Computed values

compound, case, theory, remark, result
ZnI_ads → Zn_ads + I_ads on the (110) surface of molybdenum, -, harmonic transition-state theory on r²SCAN+rVV10//rev-vdW-DF2, "the same calculation in rev-vdW-DF2 missed its lab check on barriers; the path may rise further; the barrier may be far too high, as the path may not begin at the reactant's lowest pose; the path may not begin at the reactant's pose; only an estimate, as no saddle converged", log10 of the reverse reaction rate per site in s⁻¹ at unit coverages and 300 °C 2.1
TiN(111) with θ(O) = 1 at the next N sites and θ(H) = 1/3 on top of the O, "reaction O-H* + MoO2Br2 → O-MoO2Br* + HBr, in-plane cell area 0.93 nm²", RPBE//r²SCAN+rVV10, r2SCAN+rVV10 missed its lab check on barriers; crowded by its periodic images; the adsorbed molecule is an ion; the path was followed in a higher electronic state, Ea from the adsorbed state 1.19 eV
rutile tin dioxide, "Pt substitutional on Sn (PtSn), with 1 × 10²⁰ cm⁻³ of charge-neutral defects", PBEsol (partly with r²SCAN force constants) + T-matrix and Boltzmann transport, the same calculation in r2SCAN missed its lab check, avg. phonon-defect relaxation rate 1/τ_def (f = 1.5 THz) 0.65 ns⁻¹; avg. phonon-defect relaxation rate 1/τ_def (f = 2 THz) 2.1 ns⁻¹; avg. phonon-defect relaxation rate 1/τ_def (f = 3 THz) 16 ns⁻¹; avg. phonon-defect relaxation rate 1/τ_def (f = 4 THz) 40 ns⁻¹; avg. phonon-defect relaxation rate 1/τ_def (f = 6 THz) 43 ns⁻¹; avg. phonon-defect relaxation rate 1/τ_def (f = 8 THz) 44 ns⁻¹
amorphous In-Zn oxide (In:Zn = 1:1), "O atom (bonded to 2 In and 2 Zn; 3.11 Å from the defect) at an O vacancy (charge +2; the missing O was bonded to 1 In and 3 Zn; nearest metals Zn at 1.9 Å, In at 2.1 Å, Zn at 2.2 Å, Zn at 3.1 Å and Zn at 3.2 Å)", r2SCAN meta-GGA, such values missed their lab check; a learned potential made the glass, ¹⁷O NMR quadrupolar coupling parameter C_Q -3.14 MHz; ηQ 0.36
gaseous CoBr⁻, anion of: cobalt monobromide, ωB97M-V//ωB97X-D3(BJ), a ground state's spin is unsure, multiplicity of the most stable spin state 4
"methyl-terminated amorphous SiO2 with residual OH (2.8 Si-CH3 and 1.4 OH per nm²), a model of SiOCH", "MoCl5 adsorbed on a full inhibitor layer of butylphosphonic acid (bound by BuPO3H2 + OH* → PC4H10O3* + H2O; 0.7 per nm²), in-plane cell area 1.45 nm²", transition-state theory on HSE06-D3(BJ)//r²SCAN+rVV10, not checked against measurements; one patch of a glass that a learned potential made; the slab may have a lower form; with estimated vibrations, Arrhenius E_des for intact molecular desorption at 400 °C 1.49 eV; common logarithm of k_des in s⁻¹ for the molecularly adsorbed species leaving intact at 250 °C 3.4; common logarithm of k_des in s⁻¹ for the molecularly adsorbed species leaving intact at 400 °C 6.6; common logarithm of k_des in s⁻¹ for the molecularly adsorbed species leaving intact at 550 °C 8.6
amorphous InGaZnO4, "Ga atom (neighbours O at 1.81, 1.84 and 1.96 Å; nearest metal Ga at 2.98 Å; 1.98 Å from the defect) with the most spin in its sphere at an O vacancy (charge +1; the missing O was bonded to 1 In, 2 Ga and 1 Zn; nearest metals Ga at 2.0 Å, In at 2.4 Å, Ga at 2.5 Å, Ga at 2.8 Å and Zn at 2.9 Å)", HSE06 on r²SCAN geometries, a learned potential made the glass; it may ionize in a larger cell; this form is never the stable one in HSE06, s contribution to the local spin moment in the PAW sphere 0.123 electrons; np↑ − np↓ within the atomic PAW sphere 0.102 electrons; local d spin magnetization in the PAW sphere 0.007 electrons
gas-phase dissociation Zr(NMe2)2⁺ → Zr(NMe2)⁺ (rearranged) + NMe2, -, ωB97M-V//ωB97X-D3(BJ), not checked against measurements, ΔE_diss(0 K) 4.01 eV
O vacancy near the interface of SiO2 on the polar faces of 4H-SiC, "d = 5.0 Å into a-SiO2 from interface 1, 4H-SiC(0001) Si face / a-SiO2, 2 Si nearest neighbors", HSE06 hybrid DFT, one site in one model, integrated spin density in charge state 0 0.00 μB; nearest Si–Si spacing across the vacancy for q = 0 2.59 angstrom
W(NtBu)2(NMe2)2 adsorbed on bare bixbyite In2O3(111), "coverage 0.56 per nm², intact", r²SCAN+rVV10, -, net Bader charge of the adsorbate 0.16 e; vacuum level shift ΔE_vac due to adsorption -0.89 eV
the reaction HCl* → Cl* + H* on Si-terminated tetragonal MoSi2(112) precovered with 3.2 CH per nm², 1.24 nm² cell, harmonic transition-state theory on r²SCAN+rVV10//rev-vdW-DF2, the same calculation in rev-vdW-DF2 missed its lab check on clean surfaces' barriers; any barrier to entering the layer is left out, decadic logarithm of the reactive sticking coefficient at 300 °C in the absence of blocking by the layer -0.4
clean Ru(0001) surface, "reaction Hf(OtBu)4 → Hf(OtBu)3* + OtBu* (Hf(OtBu)4 = tetrakis(tert-butoxo)hafnium) at a full inhibitor layer of butanethiol (bound by BuSH → C4H9S* + ½ H2; 5.7 per nm²), less one molecule per cell,, 1.57 nm² periodic slab, gas held at 10 Pa", transition-state theory on rev-vdW-DF2//r²SCAN+rVV10, "not checked against measurements; from a constrained structure, not a true saddle; the inhibitors move aside, over an unknown barrier; with estimated vibrations", "log10 k_fwd (k_fwd in s⁻¹, adsorbed reactant) at 250 °C -55.2"
polar orthorhombic (Pca21) ZrO2 with La on 3.12% of the cation sites and F on 1.56% of the anion sites, "stress-free, one quasi-random Zr31LaO63F cell, single domain, axis 1 the long one and 3 along the polarization as counted from fluorite", DFT (PBEsol), not checked against measurements, elastic stiffness constant C11 348 GPa; elastic stiffness constant C22 367 GPa; elastic stiffness constant C33 353 GPa; elastic stiffness constant C23 126 GPa; elastic stiffness constant C13 109 GPa; elastic stiffness constant C12 142 GPa
substitutional P on the Al sublattice at the Σ9 (221)/[1-10] STGB in CsCl-type NiAl, "optimal segregation site, A = 0.74 nm² per solute atom", r2SCAN meta-GGA, -, distance from the P solute to the nearest Ni atom 2.21 angstrom; distance from the P solute to the nearest Al atom 2.56 angstrom; net Bader charge of the P solute -0.85 e; V_Vor(P solute) 11.9 Å3
gas-phase electron-impact dissociative ionization RuO3F + e⁻ → O⁺ + RuO2F + 2e⁻, -, r²SCAN-D4//ωB97X-D3(BJ), not checked against measurements, minimum energy thermochemically required for the reaction at 0 K 17.54 eV
"diamond(111), with one H on each top C atom", "gain peak (mostly the antisymmetric C-H stretch of CH3 bonded to Si) in the infrared difference spectrum (after less before, reacting groups only, field normal to the surface, 20 cm-1 line width) of the step C-H* + SiMe3(NMe2) → C-SiMe3* + HNMe2, 0.9 nm² cell", r²SCAN+rVV10, the product may have lower forms, harmonic vibrational frequency 3079 cm-1
polar orthorhombic (Pca21) HfO2 with Ca on 3.12% of the cation sites and compensating vacancies on 1.56% of the O sites, "(111) film at -1% biaxial strain, one quasi-random Hf31CaO63 cell, single domain, axis 1 the long one and 3 along the polarization as counted from fluorite", r²SCAN+rVV10, not checked against measurements, elastic stiffness constant C11 420 GPa; elastic stiffness constant C22 407 GPa; elastic stiffness constant C33 399 GPa; elastic stiffness constant C23 136 GPa; elastic stiffness constant C13 132 GPa; elastic stiffness constant C12 168 GPa
gas-phase reaction NbF5(CO) → NbF5 + CO, -, CCSD(T)//PBE0-D3(BJ), not checked against measurements, "bond dissociation enthalpy, ΔH_298 33.4 kJ mol⁻¹"
gaseous SnH3Br, name: bromotrihydridotin, ωB97M-V//ωB97X-D3(BJ), -, Br 4p contribution to the hole orbital after ionisation without geometry relaxation 88 %; H 1s contribution to the hole orbital after ionisation without geometry relaxation 10 %; r.m.s. radius of the orbital that loses an electron on vertical ionisation 1.6 angstrom
reaction [SnF(OH)3(H2O)2] + HF ⇌ [SnF2(OH)2(H2O)2] + H2O in aqueous solution, -, PBE0-D3(BJ)/SMD//B3LYP-D4 with no outer waters, "not checked against measurements, and ωB97M-V/SMD's mean absolute error on binding constants is 8.1 log units", log10 equilibrium constant (25 °C) 6.5
sphalerite-type cadmium telluride, "As–H complex (As_Te–H_i), charge 0, C3v symmetry, local vibrational mode: the 2nd highest of 3, a bend or wag of H across its bond to As, 2-fold degenerate", r2SCAN meta-GGA, -, change in harmonic wavenumber upon deuteration at the defect's H site -118.7 cm-1; harmonic frequency ratio r = ω(H)/ω(D) for deuterium substitution of the defect's hydrogen 1.387
bare Si(100)-p(2×2) buckled-dimer surface, "etch step NF3(g) → F (on 1 Si) + NF2 (on 1 Si) (NF3 breaking its N-F bond), 1.18 nm² slab cell", transition-state theory on HSE06-D3(BJ)//r²SCAN+rVV10, not checked against measurements, "log10 r (r in s⁻¹ per free site) from the gas phase at 1 Torr, 25 °C -1.9; log10 r (r in s⁻¹ per free site) from the gas phase at 1 Torr, 250 °C -0.3; log10 r (r in s⁻¹ per free site) from the gas phase at 1 Torr, 600 °C 0.8; common logarithm of the elementary-step rate constant in s⁻¹ at 25 °C, referenced to the adsorbed state 6.9; common logarithm of the elementary-step rate constant in s⁻¹ at 250 °C, referenced to the adsorbed state 9.3"
RhAl(110)/FE-HfO2(001) (Pca2_1)/RhAl(110) junction at zero bias (short circuit), "8 cation layers thick, CsCl-type RhAl strained to match the film, abrupt interfaces, single domain, polarization referenced to cubic fluorite", RPBE on r²SCAN+rVV10 geometries, the same calculation in HSE06 missed its lab check, Φn (P pointing away from the interface) 1.90 eV; Schottky barrier for electrons ΦBn (P toward the contact) 2.26 eV; EF − EV at the interface that the polarisation points away from 2.70 eV; p-type SBH (polarization into the interface) 2.34 eV
F2 on hydroxylated α-Al2O3(0001) with 15.3 bridging OH per nm², "coverage 0.73 per nm², reacted: split into F (on O) and HF (with H from the surface, unbound), 1 F-F bond opened", rev-vdW-DF2//r²SCAN+rVV10, not checked against measurements, "adsorption energy with surface reaction, referenced to the gas-phase molecule (exothermic negative) -2.29 eV"